First-principles data

When a tin dopant on an indium site (Sn_In) (site 2 of 2) in Ga1 In3 N4 (space group I-42m) (16.7% Sn) is calculated with r²SCAN, the calculated E_gap (HOMO-LUMO) is 0.000 eV.

When Au4 Ba1 Mg6 (space group P-6m2) is calculated with r²SCAN, the ρ is 7.508 g/cc, the average nearest-neighbor distance ⟨dNN⟩ is 2.834 Å, the lattice parameter a is 7.901 Å, the c-axis lattice parameter is 4.382 Å and the average distance between Au and its 8 nearest neighbours is 2.868 Å.

When C2 Ge1 Si2 (space group Cm) is calculated with MS2 (remark: doubtful: it includes the strain energy of another functional's geometry), the Ge3C2–Si3C2 mixing energy (Imm2 endmembers as reference) is -26.52 meV/atom.

When Cu2 Na2 S4 Zr1 (space group C2/m) is calculated with AM05 (remark: doubtful: it includes the strain energy of another functional's geometry), the E_form is -1.04 eV atom⁻¹.

We ran PET-OMat-S (machine-learned potential) on Co5 Cu4 Ni1 (space group P3m1) and found that its shear modulus (VRH average) is 69.91 GPa, its E_VRH is 184.0 GPa, its C11 is 282.8 GPa, its C12 is 138.8 GPa, its C13 is 89.46 GPa and its C33 is 301.6 GPa.

When the (110) surface of Co2 La4 Mg3 (space group P2/m) (9.9 Å film) is calculated with HSE03 (remark: doubtful: it includes the strain energy of another functional's geometry), the surface energy γ is 0.85 J m⁻².

We ran MS-PBEl on a neutral Yb vacancy in YbMgGe (space group Pnma) (24-atom cell, from the pure elements) (remark: doubtful: it includes the strain energy of another functional's geometry) and found that its defect formation enthalpy ΔHf is 2.83 eV.

When Bi1 O4 Ru1 (space group P21/c) is calculated with MACE-MPA-0 (machine-learned potential), the lowest optical-branch frequency at the BZ center (negative for an imaginary mode) is 37.80 cm⁻¹.

We ran r²SCAN on Pt substituting for Ni (next to 4 Cu and 8 Ni) in Co3Ni4Cu (space group P4mm) (12.5% Pt) and found that its DOS within ~0.4 eV of EF is 0.911 states/eV per atom, its spin polarisation near the Fermi level is -67.37 %, its total magnetic moment per cell is 16.56 μB and its largest on-site spin moment is 1.986 μB.

We ran vdW-DF3-opt1 on the (110) surface of LaYAl2 (space group P4/mmm) (20.6 Å film) and found that its vacuum work function is 3.25 eV.

We ran rVV10 on a 2D slab of Mo2 Se3 Te1 (space group Pm) (1 layer) and found that its E_form is -0.34 eV atom⁻¹.

When the (110) surface of Ni1 Ti1 Zr2 (space group P4mm) (4.4 Å film) is calculated with PBEsol, the vacuum work function is 3.95 eV.

When the (110) surface of Ru3 Sc4 Si1 (space group P4/mmm) (4.6 Å film) is calculated with HSE06, the DOS within ~0.2 eV of EF is 0.504 states/eV per atom.

When the (110) surface of Hf1 Ir1 Pd1 Sc1 (space group F-43m) (4.6 Å film) is calculated with vdW-DF-C09, the vacuum work function is 3.41 eV.

When a neutral nitrogen interstitial defect (N_i) in Ag5 Cu4 (space group P-3m1) (36-atom cell) is calculated with TM, the DOS within ~0.4 eV of EF is 0.287 states/eV per atom.

We ran TASK on the neutral oxygen vacancy (V_O) in La3 Mg1 O1 (space group Pm-3m) (40-atom cell) and found that its DOS within ~0.4 eV of EF is 0.765 states/eV per atom.